compound	system	theory	remark	core-level Ru 3d5/2 binding energy (from the Fermi level, calibrated to one measured line) [eV]	core-level Ru 3d5/2 binding-energy shift (relative to the substrate's own line) [eV]
Ru(0001)-(2×2) with 0.25 ML of O in hcp sites	surface Ru atom (bonded to 9 Ru, and to Mo of the adsorbate; 1.1 Å below the adsorbate-free surface's top heavy atom) beside intact adsorbed Mo(C6H6)2, at a coverage of 0.99/nm²	PBEsol ΔSCF on r2SCAN+rVV10 geometries	its lab check passed, but had no case like this; partly dissociated, with a bond stretched by over 18%; at best metastable, as a reacted form is lower; a bond of the surface opens	279.97	-0.02